Calculated properties

Crystal; Symmetry; System; Method; Strain energy per atom [meV per atom]; Average in-plane stress (tensile positive) [GPa]
rhombohedral ordered CoGe0.25Si0.75; No. 146; -2% (10-10) biaxial strain; PET-MAD-S 1.6 (machine-learned potential); 10.34; -8.044